Computed values

Within HSE06, ZnGaAlSe4 (space group I-4) is found to have a calculated band gap of 2.5 eV.